Calculated properties

## amorphous Ga-Zn oxide (Ga:Zn = 5:1), Ga atom (bonded to 5 O at 1.85 to 2.22 Å), defect-free, quenched sample 5
r2SCAN with semicore states results
remark: such values missed their lab check; a learned potential made the glass
C_Q (e²qQ/h) of ⁷¹Ga: 24.2 MHz